Simulation summary

Mg₂In₆Ga in C2/m by DFT (r2SCAN) -> E above hull 54 meV per atom
Ba₄Pd₂Zn₃ in C2/m by DFT (r2SCAN) -> E above hull 64 meV per atom, D(EF) 0.62 per eV per atom, unrenormalised electronic heat capacity coefficient 13.14 mJ/(mol K²)
NdSm₄N₅ in I4 by DFT (r2SCAN) -> E above hull 2 meV per atom
Hf2AuGa2 in P4/mbm by DFT (r2SCAN) -> E above hull 13 meV per atom
Cr₄RhIr₃ in Pmma by DFT (r2SCAN) -> E above hull 22 meV per atom
Ba₄MgGa₃ in Pmm2 by DFT (r2SCAN) -> E above hull 72 meV per atom, E_coh 2.62 eV atom⁻¹, D(EF) 0.91 per eV per atom, unrenormalised electronic heat capacity coefficient 17.20 mJ/(mol K²), density 4.38 g/cm^3
VRh4Al5 in P4/mmm by DFT (r2SCAN) -> E above hull 31 meV per atom
Cu₃TiO₄ in C2/m by r²SCAN+U -> E above hull 35 meV per atom
Y₂CoRuSi₂ in P4̄m2 by DFT (r2SCAN) -> E above hull 4 meV per atom
NiPd₃Au₂ in Cmmm by DFT (r2SCAN) -> E above hull 35 meV per atom, D(EF) 0.54 per eV per atom, unrenormalised electronic heat capacity coefficient 7.68 mJ/(mol K²), formation energy with SOC -0.050 eV atom⁻¹
Ba₂NpSe₄ in Pbam by r²SCAN+rVV10 -> E above hull 8 meV per atom
Co₂Pt₇ in Fmmm by DFT (r2SCAN) -> E above hull 1 meV per atom
K₂CoP₄O₁₂ in Cc by r²SCAN+U -> E above hull 5 meV per atom
NiPd5 in Cmmm by DFT (r2SCAN) -> E above hull 12 meV per atom, D(EF) 0.86 per eV per atom, unrenormalised electronic heat capacity coefficient 12.18 mJ/(mol K²)
Mn(CO₃)(O₂) in P1 by r²SCAN+U+rVV10 -> E above hull 194 meV per atom, density 2.87 g/cm^3
Ti₅VNi₄ in Pmma by DFT (r2SCAN) -> E above hull 28 meV per atom, D(EF) 0.89 per eV per atom, unrenormalised electronic heat capacity coefficient 21.0 mJ/(mol K²)
TlTi2F7 in Cmmm by r²SCAN+U -> E above hull 16 meV per atom
Ca₅Al₂N₄ in Cmce by DFT (r2SCAN) -> E above hull 38 meV per atom, E_coh 4.40 eV atom⁻¹, D(EF) 0.10 per eV per atom, unrenormalised electronic heat capacity coefficient 2.5 mJ/(mol K²), density 2.65 g/cm^3
MgIn2Sn in Cmmm by DFT (r2SCAN) -> E above hull 99 meV per atom
VCrFeGa in F4̄3m by DFT (r2SCAN) -> E above hull 64 meV per atom, E_coh 4.02 eV atom⁻¹, D(EF) 0.67 per eV per atom, unrenormalised electronic heat capacity coefficient 6.32 mJ/(mol K²), density 7.24 g/cm^3
Na₂Ni₂NpSe₄ in P1̄ by DFT (r2SCAN) -> E above hull 72 meV per atom
Ba2NiRuSi2 in P-4m2 by r²SCAN+rVV10 -> E above hull 0.0 meV per atom, E_coh 4.85 eV atom⁻¹, D(EF) 0.46 per eV per atom, unrenormalised electronic heat capacity coefficient 6.42 mJ/(mol K²), density 5.10 g/cm^3
La2AlGe in Amm2 by DFT (r2SCAN) -> E above hull 31 meV per atom, E_coh 4.58 eV atom⁻¹, D(EF) 0.42 per eV per atom, unrenormalised electronic heat capacity coefficient 3.96 mJ/(mol K²), density 5.57 g/cm^3
Ti₂MnIn in P4/mmm by DFT (r2SCAN) -> E above hull 62 meV per atom